First-principles data

[rev-vdW-DF2] adsorbed RhCl on Rh(211) with preadsorbed P at 3.7 atoms/nm², surface cell area 1.07 nm²: shortest bond from adsorbate Rh to surface P = 2.49 Å, shortest bond from adsorbate Rh to surface Rh = 2.61 Å, shortest bond from adsorbate Cl to surface Rh = 2.47 Å, Rh-Cl bond length within the adsorbate = 2.51 Å